Simulation summary

Task: estimate the r²SCAN result for the (010) surface of Fe2Co3Al (Cmmm).
Answer: surface energy γ 2.41 J/m2

Q: What does r²SCAN give for CuBe2GaSe4 (I-42m, No. 121)?
A: The atomic volume is 19.4 Å³ per atom.

Q: What does r²SCAN give for half-Heusler LiCaP?
A: The magnetic moment per atom is 0.00 μ_B/atom.

Task: estimate the AFQMC on the volume (with the RPA's size correction) result for SnB4O7 (Pmn21, No. 31).
Answer: bulk modulus from auxiliary-field quantum Monte Carlo 147.5 GPa, equilibrium volume V_0 from auxiliary-field QMC 8.46 Å³ per atom and volume correction ΔV/V from AFQMC -0.9 %

Task: estimate the r²SCAN result for Mn4Co3 (R-3, No. 148).
Answer: ρ_calc 7.91 g cm⁻³, formation energy with respect to competing phases 49 meV per atom, cohesion energy 4.03 eV atom⁻¹ and electronic density of states at the Fermi level N(E_F) 0.56 per eV per atom

Q: What does r²SCAN give for NaTi2O4 (Pnma, No. 62)?
A: The E_form is -3.03 eV atom⁻¹.

Q: What does G0W0 from HSE06 give for Cd2Ga2Se5 (P21)?
A: The minimum direct energy gap E_g from HSE06-based G₀W₀ is 2.70 eV and the minimum direct gap minus fundamental gap (G0W0 on HSE06) is 0.00 eV.

Q: What does r²SCAN give for LiCrS2 (P-3m1, No. 164)?
A: The magnetic moment per atom is 0.00 μ_B/atom.